Simulation summary

Formula	Symmetry	System	Theory	Result	experiment
Tl2HgSiTe4	I-42m	-	r2SCAN+rVV10	density 7.58 g/cm^3; formation energy ΔEcp relative to the most competing phases -26 meV atom⁻¹; E_coh 2.79 eV per atom	density = 7.687 g/cm³ (tetragonal, X-ray density)
AlMnSi	P4/mmm	-	DFT-PBE	density 4.98 g/cm^3; E_coh 4.29 eV per atom; electronic DOS g(EF) 0.23 per eV per atom	-
UZr2B6	P6/mmm	-	DFT-PBE	density 8.46 g/cm^3; E_coh 7.11 eV per atom; electronic DOS g(EF) 0.40 per eV per atom	-
rock-salt TiN	Fm-3m	-	DFT-r2SCAN	density 5.42 g/cm^3; E_coh 6.68 eV per atom; electronic DOS g(EF) 0.407 per eV per atom	density = 5.43 g/cm³ (face-centred cubic), cohesive energy = 6.63 eV per atom (cubic, atomization energy from thermochemical data at 298 K)
K3SbO3	R3m	-	r2SCAN+rVV10	density 3.40 g/cm^3; formation energy ΔEcp relative to the most competing phases 158 meV atom⁻¹; E_coh 3.57 eV per atom	-
Pb2BrClF2	P4/nmm	no spin	DFT-r2SCAN	density 7.30 g/cm^3; E_coh 3.62 eV per atom	-
PdOs2Ta6Se	P4/nmm	-	DFT-PBE	density 15.52 g/cm^3; formation energy ΔEcp relative to the most competing phases 108 meV atom⁻¹; E_coh 7.51 eV per atom; electronic DOS g(EF) 0.76 per eV per atom	-
TeSe2	P-3m1	-	rev-vdW-DF2	density 5.86 g/cm^3; electronic DOS g(EF) 0.01 per eV per atom	-
CoNaS2	I-42d	-	DFT-PBE	density 3.06 g/cm^3; formation energy ΔEcp relative to the most competing phases 110 meV atom⁻¹; E_coh 3.64 eV per atom; electronic DOS g(EF) 0.25 per eV per atom	-
Pb2CaBr2F4	P4mm	-	r2SCAN+rVV10	density 5.04 g/cm^3; E_coh 4.15 eV per atom	-
MnV3O2(OH)9·H2O	P1	-	r2SCAN+U+rVV10	density 3.22 g/cm^3; formation energy ΔEcp relative to the most competing phases 27 meV atom⁻¹	-
Ba3AlS4Cl	Pnma	-	r2SCAN+rVV10	density 4.06 g/cm^3; formation energy ΔEcp relative to the most competing phases -37 meV atom⁻¹; E_coh 5.01 eV per atom	-
IrSm	Pm-3m	-	DFT-r2SCAN	density 13.43 g/cm^3; electronic DOS g(EF) 0.203 per eV per atom	-
CrInO3	R3c	-	DFT-PBEsol	density 6.59 g/cm^3	-
MoAl5N4	P3m1	no spin	DFT-r2SCAN	density 3.99 g/cm^3; E_coh 5.35 eV per atom; electronic DOS g(EF) 0.16 per eV per atom	-
Cs2RbCoF6	Fm-3m	-	DFT-r2SCAN	density 4.72 g/cm^3; formation energy ΔEcp relative to the most competing phases -29 meV atom⁻¹; E_coh 3.98 eV per atom	-
Ca9Si3Sb2	P-3m1	-	DFT-r2SCAN	density 2.56 g/cm^3; formation energy ΔEcp relative to the most competing phases 30 meV atom⁻¹; E_coh 3.48 eV per atom	-
Ta2Hf3Mn2O13	P1	-	DFT-PBE	density 8.89 g/cm^3; formation energy ΔEcp relative to the most competing phases 62 meV atom⁻¹; E_coh 6.98 eV per atom	-
RuMg2LaO6	P21	-	DFT-r2SCAN	density 5.60 g/cm^3; formation energy ΔEcp relative to the most competing phases 51 meV atom⁻¹; E_coh 5.57 eV per atom	-
MgSO4	R-3	-	r2SCAN+rVV10	density 2.93 g/cm^3; formation energy ΔEcp relative to the most competing phases 173 meV atom⁻¹; E_coh 4.72 eV per atom	MgSO4 (orthorhombic): density = 2.908 g/cm³ (calculated from X-ray cell); MgSO4 (phase not stated): cohesive energy = 2708.1 kJ/mol (298 K)
VNaN2	Pna21	-	DFT-r2SCAN	density 3.14 g/cm^3; formation energy ΔEcp relative to the most competing phases -63 meV atom⁻¹; E_coh 4.75 eV per atom	-
MgLuBC2	I-4m2	-	DFT-r2SCAN	density 4.59 g/cm^3; formation energy ΔEcp relative to the most competing phases 173 meV atom⁻¹; E_coh 5.70 eV per atom	-
TcReCa2O6	P21/c	-	DFT-r2SCAN	density 6.57 g/cm^3; formation energy ΔEcp relative to the most competing phases 8 meV atom⁻¹; E_coh 5.88 eV per atom	-
EuNaCs2Br6	Fm-3m	-	DFT-PBE	density 3.91 g/cm^3; formation energy ΔEcp relative to the most competing phases -1 meV atom⁻¹; E_coh 3.00 eV per atom; electronic DOS g(EF) 1.08 per eV per atom	-
Sc2NaI6	P312	-	r2SCAN+rVV10	density 4.39 g/cm^3; E_coh 3.45 eV per atom	-
rock-salt RbF	-	-	r2SCAN+rVV10	density 3.98 g/cm^3; E_coh 3.78 eV per atom	density = 3.8665 g/cm³ (NaCl structure), cohesive energy = 3.68 eV per atom (atomization energy of the solid, per formula unit)
cubic double perovskite MnSr2TeO6	-	-	r2SCAN+U	density 5.78 g/cm^3; formation energy ΔEcp relative to the most competing phases 18 meV atom⁻¹	-
Ac3NS3	P63/m	-	DFT-r2SCAN	density 5.97 g/cm^3; formation energy ΔEcp relative to the most competing phases 124 meV atom⁻¹; E_coh 5.62 eV per atom	-
Be15Ni8W6	Fm-3m	-	DFT-r2SCAN	density 10.02 g/cm^3; formation energy ΔEcp relative to the most competing phases 56 meV atom⁻¹; E_coh 5.21 eV per atom; electronic DOS g(EF) 0.29 per eV per atom	-
gamma-Fe2SiO4	-	-	r2SCAN+U	density 4.81 g/cm^3; formation energy ΔEcp relative to the most competing phases 16 meV atom⁻¹	density = 4.848 g/cm³ (γ, 298 K)
Ga9La4Ge	Amm2	-	DFT-r2SCAN	density 6.63 g/cm^3; formation energy ΔEcp relative to the most competing phases 10 meV atom⁻¹; E_coh 3.97 eV per atom; electronic DOS g(EF) 0.32 per eV per atom	-
NiZrSb	Pnma	-	DFT-r2SCAN	density 8.45 g/cm^3; formation energy ΔEcp relative to the most competing phases 5 meV atom⁻¹; E_coh 4.98 eV per atom; electronic DOS g(EF) 0.48 per eV per atom	-